Simulation summary

At the HSE level, vanadium incorporated on the Mn sublattice (site 3 of 3) in La2Mn3RhP4 [P-4m2] (1 in 9) (remark: doubtful: a missing or small moment may come from starting with too little spin, or none) shows a substitution energy of -1.88 eV. According to r²SCAN, a neutral Pb vacancy (site 1 of 2) in PtNiPb2O6 [R3] (40-atom cell) (remark: not the ground state) has a density of states within about 0.4 eV of the Fermi level of 0.270 states/eV per atom, a spin polarisation near the Fermi level of -12.39 %, a net spin moment of the cell of 7.335 μB and a largest spin moment on one atom of 1.619 μB. At the r2SCAN+rVV10 level, a neutral Rb-on-Sr antisite defect in Rb2SrCaAs2 [P-4m2] (24-atom cell) shows a net spin moment of the cell of 1 μB and a largest spin moment on one atom of 0.167 μB. According to r2SCAN+rVV10, the (010) surface of LaY5Sb6 [C2/m] (19.6 Å film) has a density of states within about 0.2 eV of the Fermi level of 0.202 states/eV per atom. According to r²SCAN, the (111) surface of IrRh3 [Pm-3m] (8.8 Å film) (remark: doubtful) has a density of states within about 0.2 eV of the Fermi level of 1.344 states/eV per atom. At the r²SCAN level, Pb4Sn4Se2TeS5 [Pm] (remark: doubtful: it includes the strain energy of another functional's geometry) shows an energy of mixing from Pb2Sn2SeTe3 and Pb2Sn2SeS3 in the R3m structure of 13.17 meV/atom. At the r²SCAN level, the (100) surface of ScZn2Ga2 [I4/mmm] (5.9 Å film) shows a work function of 4.43 eV. According to optPBE-vdW, Ge3Si3C2 [Pm] has a density of states within about 0.4 eV of the Fermi level of 0.161 states/eV per atom.